DFT results

formula; symmetry; system; method; result
ordered Mg0.5Zn0.5O; P3m1, No. 156; (11-20) surface plane, d_slab = 6.5 Å; DFT (PBEsol); "mean nearest-neighbour (NN) spacing 1.909 Å; slab thickness d between the centres of the outermost atoms 5.000 Å; shortest nearest-neighbor distance 1.870 Å"
ordered W0.5Mo0.5TeSe; -; isolated sheet; DFT (PBEsol); "mean nearest-neighbour (NN) spacing 2.582 Å; separation of the outermost nuclei along the surface normal 3.763 Å; a 6.739 Å; b 6.739 Å; average distance d_avg from Te to the 3 nearest atoms 2.708 Å; average distance d_avg from Se to the 3 nearest atoms 2.524 Å"
chalcopyrite CdSnAs2; I-42d; (110) surface, 4.3 Å film; DFT (PBEsol); "mean nearest-neighbour (NN) spacing 2.560 Å; slab thickness d between the centres of the outermost atoms 3.123 Å; shortest nearest-neighbor distance 2.546 Å"
ScGaO3; C2/m, No. 12; (100) surface plane, d_slab = 6.3 Å; DFT (PBE); "mean nearest-neighbour (NN) spacing 1.900 Å; slab thickness d between the centres of the outermost atoms 4.199 Å; shortest nearest-neighbor distance 1.853 Å"
α-Ti; -; (0001) surface plane, d_slab = 11.5 Å; DFT (PBEsol); "mean nearest-neighbour (NN) spacing 2.745 Å; slab thickness d between the centres of the outermost atoms 8.955 Å; shortest nearest-neighbor distance 2.710 Å"
CoFe; Cmmm, No. 65; (010) surface plane, d_slab = 8.1 Å; DFT (PBE); "mean nearest-neighbour (NN) spacing 2.411 Å; slab thickness d between the centres of the outermost atoms 6.179 Å; shortest nearest-neighbor distance 2.373 Å"
3R-ZrCl2; R3m, No. 160; isolated sheet, 5-layer; PBE+D3(BJ); "mean nearest-neighbour (NN) spacing 2.590 Å; separation of the outermost nuclei along the surface normal 29.24 Å; average interlayer distance d 6.452 Å"
Na2La2Sb2O; Imm2; (100) surface, 9.4 Å film; DFT (PBE); "mean nearest-neighbour (NN) spacing 2.687 Å; slab thickness d between the centres of the outermost atoms 7.363 Å; shortest nearest-neighbor distance 2.187 Å"
NbP; I41md; (110) surface, 4.7 Å film; DFT (PBEsol); "mean nearest-neighbour (NN) spacing 2.484 Å; slab thickness d between the centres of the outermost atoms 3.776 Å; shortest nearest-neighbor distance 2.451 Å"
Be3Ni; I4/mmm, No. 139; (100) surface plane, d_slab = 9.4 Å; DFT (PBEsol); "mean nearest-neighbour (NN) spacing 2.181 Å; slab thickness d between the centres of the outermost atoms 7.745 Å; shortest nearest-neighbor distance 2.147 Å"
RuIr; P4/mmm, No. 123; (110) surface plane, d_slab = 11.4 Å; DFT (PBEsol); "mean nearest-neighbour (NN) spacing 2.608 Å; slab thickness d between the centres of the outermost atoms 9.349 Å; shortest nearest-neighbor distance 2.579 Å"
RhNiAs; P4/nmm, No. 129; (100) surface plane, d_slab = 7.1 Å; DFT (PBEsol); "mean nearest-neighbour (NN) spacing 2.348 Å; slab thickness d between the centres of the outermost atoms 5.415 Å; shortest nearest-neighbor distance 2.321 Å"
FeCo2Ni; I-4m2, No. 119; (100) surface plane, d_slab = 7.0 Å; DFT (PBEsol); "mean nearest-neighbour (NN) spacing 2.401 Å; slab thickness d between the centres of the outermost atoms 5.191 Å; shortest nearest-neighbor distance 2.388 Å"
Al2NP; P3m1, No. 156; (11-20) surface plane, d_slab = 12.2 Å; DFT (PBE); "mean nearest-neighbour (NN) spacing 1.997 Å; slab thickness d between the centres of the outermost atoms 11.61 Å; shortest nearest-neighbor distance 1.817 Å"
NiFe; C2/m, No. 12; (100) surface plane, d_slab = 12.2 Å; DFT (PBEsol); "mean nearest-neighbour (NN) spacing 2.440 Å; slab thickness d between the centres of the outermost atoms 10.11 Å; shortest nearest-neighbor distance 2.417 Å"
CuAl2-type CrSb2; -; (101) surface plane, d_slab = 4.3 Å; DFT (PBE); "mean nearest-neighbour (NN) spacing 2.916 Å; slab thickness d between the centres of the outermost atoms 2.854 Å; shortest nearest-neighbor distance 2.849 Å"